* delafossite PdCoO2: PBEsol+DMFT maximum long-time d-shell magnetic moment in the paramagnetic phase 0.093 Bohr magnetons, maximum equal-time d-shell moment 1.031 Bohr magnetons
* MnFeSi2 in P2_1, (100) slab, 8.9 Å film: PBEsol+DMFT maximum long-time d-shell magnetic moment in the paramagnetic phase 2.830 Bohr magnetons, maximum equal-time d-shell moment 3.110 Bohr magnetons
* TiS in P63/mmc, Mg substituting for Ti, 1 in 18: PBEsol+DMFT maximum long-time d-shell magnetic moment in the paramagnetic phase 0.316 Bohr magnetons, maximum equal-time d-shell moment 1.639 Bohr magnetons
* CaFeRuSiP in Imm2: PBEsol+DMFT maximum long-time d-shell magnetic moment in the paramagnetic phase 0.441 Bohr magnetons, maximum equal-time d-shell moment 1.736 Bohr magnetons, effective mass enhancement 1.394
* MnCo5Ga6 in Immm: PBEsol+DMFT maximum long-time d-shell magnetic moment in the paramagnetic phase 1.421 Bohr magnetons, maximum equal-time d-shell moment 2.299 Bohr magnetons
* NaNiAsO4 in R-3: PBEsol+DMFT maximum long-time d-shell magnetic moment in the paramagnetic phase 1.869 Bohr magnetons, maximum equal-time d-shell moment 1.905 Bohr magnetons
* BaRhSbO6 in P312, sulfur substitutional on oxygen (S_O), 16.7% S: PBEsol+DMFT maximum long-time d-shell magnetic moment in the paramagnetic phase 0.903 Bohr magnetons, maximum equal-time d-shell moment 1.618 Bohr magnetons
* LiVSe2 in R3m, tin substitutional on vanadium (Sn_V), 1 in 7: PBEsol+DMFT maximum long-time d-shell magnetic moment in the paramagnetic phase 1.680 Bohr magnetons, maximum equal-time d-shell moment 2.379 Bohr magnetons
* LaTiPO in P4/nmm, sulfur substitutional on phosphorus (S_P), 1 in 8: PBEsol+DMFT maximum long-time d-shell magnetic moment in the paramagnetic phase 0.250 Bohr magnetons, maximum equal-time d-shell moment 1.633 Bohr magnetons
* MnPSe4 in C2/m: PBEsol+DMFT maximum long-time d-shell magnetic moment in the paramagnetic phase 2.700 Bohr magnetons, maximum equal-time d-shell moment 3.043 Bohr magnetons
* Cr2Co2C in C2/m: PBEsol+DMFT maximum long-time d-shell magnetic moment in the paramagnetic phase 0.574 Bohr magnetons, maximum equal-time d-shell moment 1.915 Bohr magnetons, effective mass enhancement 1.724
* BaPd2Au4 in I4/mmm, neutral gold-on-barium antisite defect (Au_Ba), 28-atom cell: PBEsol+DMFT maximum long-time d-shell magnetic moment in the paramagnetic phase 0.021 Bohr magnetons, maximum equal-time d-shell moment 0.614 Bohr magnetons
* TaMoRh3Co3 in P-6m2, neutral vacancy on the cobalt sublattice (V_Co), 24-atom cell: PBEsol+DMFT maximum long-time d-shell magnetic moment in the paramagnetic phase 0.513 Bohr magnetons, maximum equal-time d-shell moment 1.814 Bohr magnetons
* Sc2NiAs in Amm2, (010) slab, 3.7 Å film: PBEsol+DMFT maximum long-time d-shell magnetic moment in the paramagnetic phase 0.027 Bohr magnetons, maximum equal-time d-shell moment 1.016 Bohr magnetons, effective mass enhancement 1.033
* FeNiGe4 in Cmmm: PBEsol+DMFT maximum long-time d-shell magnetic moment in the paramagnetic phase 0.615 Bohr magnetons, maximum equal-time d-shell moment 1.726 Bohr magnetons, effective mass enhancement 1.826
* KMnF4 in P2_1/c, (010) slab, 7.7 Å film: PBEsol+DMFT maximum long-time d-shell magnetic moment in the paramagnetic phase 3.922 Bohr magnetons, maximum equal-time d-shell moment 3.975 Bohr magnetons